* clean β-Mo2N-structure W2N(001), tetragonal phase, ordered monolayer of the phosphonic acid C12H27O3P (R-PO(OH)2 → RPO3H* + ½ H2, R = dodecyl), 3.64 molecules/nm², 2 per cell: r2SCAN+rVV10 on rev-vdW-DF2 geometries (remark: not checked against measurements; the uncoated surface has a lower, rebuilt form) monolayer formation energy per molecule from the uncoated substrate and the vapor (negative values favorable) -4.74 eV